First-principles data

| Crystal | Symmetry | Theory | Result |
|---|---|---|---|
| MoNiRh₂ | Pmmn | r2SCAN | interband ε2 (0.5 eV) 84; interband ε2 (0.75 eV) 67; interband ε2 (1 eV) 59; interband ε2 (1.25 eV) 48; interband ε2 (1.5 eV) 46; interband ε2 (2 eV) 49 |
| La₂RhGe₃ | Pmm2 | r2SCAN | interband ε2 (0.5 eV) 54; interband ε2 (0.75 eV) 38; interband ε2 (1 eV) 30; interband ε2 (1.25 eV) 25; interband ε2 (1.5 eV) 19; interband ε2 (2 eV) 19 |
| Hf2CrAl | P4/mmm | r2SCAN | interband ε2 (0.5 eV) 22; interband ε2 (0.75 eV) 17; interband ε2 (1 eV) 16; interband ε2 (1.25 eV) 20; interband ε2 (1.5 eV) 22; interband ε2 (2 eV) 25 |
| Hf₄GeC₃ | P6₃/mmc | r2SCAN | interband ε2 (0.5 eV) 19; interband ε2 (0.75 eV) 19; interband ε2 (1 eV) 22; interband ε2 (1.25 eV) 23; interband ε2 (1.5 eV) 22; interband ε2 (2 eV) 17 |
| BaMg₂Ag | R3m | r2SCAN | interband ε2 (3 eV) 7.1; interband ε2 (5 eV) 2.4 |
| Ti₂TaZnC | P4/mmm | r2SCAN | interband ε2 (0.5 eV) 17; interband ε2 (0.75 eV) 22; interband ε2 (1 eV) 20; interband ε2 (1.25 eV) 19; interband ε2 (1.5 eV) 21; interband ε2 (2 eV) 23 |
| SrAl2Ge2 | Pnma | r2SCAN | interband ε2 (3 eV) 29; interband ε2 (5 eV) 7.9 |
| Ti₆SnN | R3̄m | r2SCAN | interband ε2 (3 eV) 12; interband ε2 (5 eV) 8.2 |
| Hf₂FeAl | P4/mmm | r2SCAN | interband ε2 (0.5 eV) 41; interband ε2 (0.75 eV) 45; interband ε2 (1 eV) 27; interband ε2 (1.25 eV) 23; interband ε2 (1.5 eV) 21; interband ε2 (2 eV) 25 |
| RhAu₃Zn₇ | Cmcm | r2SCAN | interband ε2 (0.5 eV) 155; interband ε2 (0.75 eV) 70; interband ε2 (1 eV) 38; interband ε2 (1.25 eV) 27; interband ε2 (1.5 eV) 21; interband ε2 (2 eV) 14 |
| WFe₃ | P4/mmm | r2SCAN | interband ε2 (3 eV) 20; interband ε2 (5 eV) 11 |
| Ag₃Zn₂Ga₆ | R3̄m | r2SCAN | interband ε2 (3 eV) 9.2; interband ε2 (5 eV) 2.9 |